First-principles data

Task: estimate the DFT (PBEsol) result for Fe substituting for Cu (site 1 of 2) in TiCu2 [P63/mmc] (1 in 24) (remark: doubtful).
Answer: substitutional energy 0.10 eV

Task: estimate the DFT-LDA result for Al substituting for Sn (site 3 of 6) in Sn6GeSi5 [Pm] (1 in 12).
Answer: substitutional energy 0.21 eV

Task: estimate the PET-OMat-S (machine-learned potential) result for Ge substituting for Sb in Rb2SbF5 [Cmcm] (1 in 4).
Answer: substitutional energy 1.04 eV

Task: estimate the DFT (PBEsol) result for Hg$_3$S$_2$Se [P3m1].
Answer: ΔE$_f$ -0.20 eV/atom

Q: What does DFT (PBEsol) give for AuCu$_2$Zn [F222]?
A: The V/N is 13.3 Å³/atom.

Q: What does DFT-LDA give for a molybdenum substitutional on chromium (MoCr) (4-fold site) in MgCr$_5$Se$_8$ [I$\bar{4}$m2] (1/10 substitution)?
A: The net spin magnetization integrated over the cell is 31.92 μB and the max. atomic spin moment m$_s$ is 3.945 μB.

Task: estimate the DFT (PBEsol) result for Hg5Se3Te2 [Imm2].
Answer: lowest zone-center optical phonon frequency (negative if imaginary) 17.18 1/cm

Task: estimate the DFT (PBEsol) result for Ti$_2$MoMn$_3$ [P4/mmm].
Answer: polycrystalline shear wave velocity 3.481 km s⁻¹ and θ$_D$ from elastic constants 496.5 K

Q: What does r²SCAN+rVV10+SOC give for a palladium substitutional on platinum (PdPt) (8-fold site) in Pt$_2$Te [C2/m] (1/24 substitution)?
A: The average DOS within approximately ±0.4 eV of the Fermi level is 0.447 states/eV per atom.

Task: estimate the SevenNet-0 (machine-learned potential) result for a neutral vacant ruthenium site (VRu) (next to 1 Ni, 5 Ru and 7 Ta) in Ta$_5$Ru$_6$Ni [Immm] (pure-element reservoirs, 24-atom supercell).
Answer: ΔE$_f$ 1.73 eV

Q: What does r²SCAN+SOC give for MgTi2Pt2 [P4/mbm]?
A: The V/N is 16.8 Å³/atom.

Q: What does PET-OMAD-S (machine-learned potential) give for Ti$_3$MoC$_3$N [Cm]?
A: The V/N is 9.8 Å³/atom.